Calculated properties

With r2SCAN+rVV10, we obtain for C8H6BrNS2 (P21) a nearest-neighbour C–H distance of 1.08 Å, a nearest-neighbour C–N distance of 1.30 Å, a smallest carbon–carbon separation d_min of 1.39 Å, a nearest-neighbour C–S distance of 1.73 Å and a nearest-neighbour C–Br distance of 1.90 Å.
Calculations on CuMo2O7 (P2/c, monoclinic) with r²SCAN yield a nearest-neighbour Mo–O distance of 1.72 Å and a nearest-neighbour Cu–O distance of 1.89 Å.
With r2SCAN+rVV10, we obtain for Pb3Br5Cl (C2/m, monoclinic) a nearest-neighbour Pb–Cl distance of 2.86 Å and a nearest-neighbour Pb–Br distance of 2.98 Å.
Calculations on Ag3Rh2NpS6 (C2/m, monoclinic) with r²SCAN yield a nearest-neighbour Rh–S distance of 2.40 Å, a nearest-neighbour Ag–S distance of 2.50 Å and a nearest-neighbour Np–S distance of 2.74 Å.